- costibite (cobalt antimony sulfide): r2SCAN G-modulus 85.7 GPa, modulus of elasticity in tension 207 GPa, negative ratio of transverse to axial strain 0.21, volumetric mass density 6.92 g/cm^3, hydrostatic bulk modulus 119 GPa, universal elastic anisotropy (AU) 0.25; vs experiment: density = 6.89 g/cm³ (costibite, calculated from cell, X-ray)
- Mn2Co2GeSi [Pmc2_1, orthorhombic]: r2SCAN G-modulus 78.5 GPa, modulus of elasticity in tension 203 GPa, negative ratio of transverse to axial strain 0.29, volumetric mass density 7.28 g/cm^3, hydrostatic bulk modulus 159 GPa, universal elastic anisotropy (AU) 0.27
- BaLaFeO4 [I4mm, tetragonal]: r²SCAN+U G-modulus 61.1 GPa, modulus of elasticity in tension 156 GPa, negative ratio of transverse to axial strain 0.27, volumetric mass density 6.50 g/cm^3, hydrostatic bulk modulus 112 GPa, universal elastic anisotropy (AU) 0.30
- CuSiF6·4H2O [P2_1/c, monoclinic]: r²SCAN+rVV10 G-modulus 11.3 GPa, modulus of elasticity in tension 29.6 GPa, negative ratio of transverse to axial strain 0.31, volumetric mass density 2.69 g/cm^3, hydrostatic bulk modulus 22.1 GPa, universal elastic anisotropy (AU) 4.0; vs experiment: density = 2.56 g/cm³
- Mg3Pd2Zn7 [R-3m]: r2SCAN G-modulus 42.9 GPa, modulus of elasticity in tension 110 GPa, negative ratio of transverse to axial strain 0.29, volumetric mass density 6.42 g/cm^3, hydrostatic bulk modulus 86.5 GPa, universal elastic anisotropy (AU) 0.09
- AgAu5Ga2 [Immm]: r2SCAN G-modulus 19.5 GPa, modulus of elasticity in tension 55.4 GPa, negative ratio of transverse to axial strain 0.42, volumetric mass density 14.7 g/cm^3, hydrostatic bulk modulus 105 GPa, universal elastic anisotropy (AU) 0.76
- Cu2As4S3Cl2 [P2_1/m, monoclinic]: r²SCAN+rVV10 G-modulus 13.2 GPa, modulus of elasticity in tension 33.8 GPa, negative ratio of transverse to axial strain 0.27, volumetric mass density 4.05 g/cm^3, hydrostatic bulk modulus 24.7 GPa, universal elastic anisotropy (AU) 0.24
- PrOs4B4 [P4_2/n, tetragonal]: r2SCAN G-modulus 118 GPa, modulus of elasticity in tension 308 GPa, negative ratio of transverse to axial strain 0.31, volumetric mass density 13.6 g/cm^3, hydrostatic bulk modulus 269 GPa, universal elastic anisotropy (AU) 0.31
- Y8AsTe4S3 [R-3m]: r²SCAN+rVV10 G-modulus 46.7 GPa, modulus of elasticity in tension 117 GPa, negative ratio of transverse to axial strain 0.25, volumetric mass density 5.72 g/cm^3, hydrostatic bulk modulus 79.1 GPa, universal elastic anisotropy (AU) 1.1
- Zr6ZnTe2 [P-62m, hexagonal]: r2SCAN G-modulus 55.4 GPa, modulus of elasticity in tension 143 GPa, negative ratio of transverse to axial strain 0.29, volumetric mass density 7.34 g/cm^3, hydrostatic bulk modulus 114 GPa, universal elastic anisotropy (AU) 0.05
- TmMnO3 [Pnma]: r²SCAN+U G-modulus 79.8 GPa, modulus of elasticity in tension 209 GPa, negative ratio of transverse to axial strain 0.31, volumetric mass density 8.20 g/cm^3, hydrostatic bulk modulus 183 GPa, universal elastic anisotropy (AU) 0.25
- Sc4RhPd2 [R-3m, rhombohedral]: r2SCAN G-modulus 42.9 GPa, modulus of elasticity in tension 113 GPa, negative ratio of transverse to axial strain 0.31, volumetric mass density 6.05 g/cm^3, hydrostatic bulk modulus 101 GPa, universal elastic anisotropy (AU) 0.68
- Bi3ScO6 [R-3, rhombohedral]: r2SCAN G-modulus 35.5 GPa, modulus of elasticity in tension 91.9 GPa, negative ratio of transverse to axial strain 0.29, volumetric mass density 7.95 g/cm^3, hydrostatic bulk modulus 73.9 GPa, universal elastic anisotropy (AU) 0.13
- Nb5Mo [P4/mmm, tetragonal]: r2SCAN G-modulus 37.4 GPa, modulus of elasticity in tension 105 GPa, negative ratio of transverse to axial strain 0.41, volumetric mass density 8.84 g/cm^3, hydrostatic bulk modulus 188 GPa, universal elastic anisotropy (AU) 1.8
- MnCo3 [Immm, orthorhombic]: r2SCAN G-modulus 109 GPa, modulus of elasticity in tension 273 GPa, negative ratio of transverse to axial strain 0.25, volumetric mass density 8.33 g/cm^3, hydrostatic bulk modulus 181 GPa, universal elastic anisotropy (AU) 0.75
- PbGe(PO4)2 [C2/c, monoclinic]: r2SCAN G-modulus 49.7 GPa, modulus of elasticity in tension 123 GPa, negative ratio of transverse to axial strain 0.24, volumetric mass density 5.16 g/cm^3, hydrostatic bulk modulus 69.6 GPa, universal elastic anisotropy (AU) 0.88